Simulation summary

| Formula | Space group | System | Theory | Remark | Result |
|---|---|---|---|---|---|
| tetragonal BaSr<sub>4</sub>Te<sub>5</sub> | #139 | - | r2SCAN+rVV10 | - | vibrational free energy (50 K) 16 meV/atom; vibrational free energy (100 K) 8 meV/atom; vibrational free energy (200 K) -22 meV/atom; vibrational free energy (298 K) -65 meV/atom; vibrational free energy (600 K) -241 meV/atom; vibrational free energy (1000 K) -533 meV/atom |
| rhombohedral Bi<sub>3</sub>ScS<sub>6</sub> | #148 | - | HSE06 with spin–orbit coupling | - | undoped Seebeck coefficient (900 K) 88 μV/K |
| orthorhombic gallium antimonate | #65 | 300 K | r2SCAN | - | lattice thermal conductivity 33 W/(m K); isotopically pure lattice thermal conductivity 34 W/(m K); lattice thermal conductivity in 100 nm grains 18 W/(m K); lattice thermal diffusivity 12 mm²/s; isochoric heat capacity 2.77 MJ/(m³ K); heat capacity weighted anharmonic linewidth percent of frequency 0.93 |
| SrCuScSe3 | P21/m | holes | HSE06 with spin–orbit coupling | - | highest power factor over relaxation time (300 K) 8.7 ×10¹⁰ W/(m K² s); highest power factor over relaxation time (600 K) 17 ×10¹⁰ W/(m K² s); highest power factor over relaxation time (900 K) 24 ×10¹⁰ W/(m K² s) |
| orthorhombic KCu<sub>2</sub>NbS<sub>4</sub> | #40 | - | r2SCAN | signs depend on the cell's orientation | piezoelectric stress coefficient (e15) 0.35 C/m²; piezoelectric stress coefficient (e24) 0.04 C/m²; piezoelectric stress coefficient (e31) 0.07 C/m²; piezoelectric stress coefficient (e32) -0.01 C/m²; piezoelectric stress coefficient (e33) 0.11 C/m² |
| perovskite sodium magnesium hydride | - | 300 K | r2SCAN | - | median free path (heat carriers) 40 nm; median speed (heat carriers) 4.0 km/s; median lifetime (heat carriers) 8.9 ps |
| calcium ferrite-type magnesium aluminate | - | - | r2SCAN | - | mean phonon frequency (Mg) 279 cm-1; mean phonon frequency (Al) 442 cm-1; mean phonon frequency (O) 513 cm-1 |
| pyrochlore In<sub>2</sub>Ir<sub>2</sub>O<sub>7</sub> | - | - | r2SCAN | - | vibrational free energy (50 K) 63 meV/atom; vibrational free energy (100 K) 61 meV/atom; vibrational free energy (200 K) 50 meV/atom; vibrational free energy (298 K) 32 meV/atom; vibrational free energy (600 K) -62 meV/atom; vibrational free energy (1000 K) -242 meV/atom |